Computed values

Q: What does r2SCAN give for the point defect Co_Al[0] (next to 8 Al and 4 Co) in Co2Al5 (No. 194) (28-atom cell, Co-rich growth conditions)?
A: The ΔE_f is 0.33 eV.

Task: estimate the PBEsol result for a neutral Al vacancy (12-fold site) in Ti2CoAl2 (I4mm) (25-atom cell, from the pure elements).
Answer: ΔE_f 2.99 eV

Task: estimate the SevenNet-l3i5 (machine-learned potential) result for the point defect V_Zn[0] (next to 2 Au, 8 Ni and 2 Zn) in Ni6AuZn5 (No. 10) (24 atoms per supercell, pure elements as reference).
Answer: ΔE_f 1.82 eV

Task: estimate the PBEsol result for a neutral Si-on-Pt antisite (5-fold site) in La2Pt3AgSi4 (P-4m2) (40-atom cell, from the pure elements).
Answer: ΔE_f 1.71 eV

Task: estimate the r2SCAN+SOC result for the point defect H_i[0] in Pd2InO4 (No. 88) (28 atoms per supercell, pure elements as reference) (remark: doubtful: it includes the strain energy of another functional's geometry).
Answer: ΔE_f -0.76 eV

Task: estimate the TM result for the point defect H_i[0] in Mg4RhCu3 (No. 123) (32 atoms per supercell, pure elements as reference) (remark: doubtful: it includes the strain energy of another functional's geometry).
Answer: ΔE_f -0.07 eV

Q: What does PBEsol give for the point defect V_Ge[0] (site 3 of 3) in Ba2MgAl3Ge4 (No. 115) (30 atoms per supercell, pure elements as reference)?
A: The ΔE_f is 1.98 eV.

Q: What does PET-MAD-S 1.6 (machine-learned potential) give for the point defect Y_Po[0] in YPo (No. 225) (32-atom cell, Y-rich growth conditions)?
A: The ΔE_f is 2.33 eV.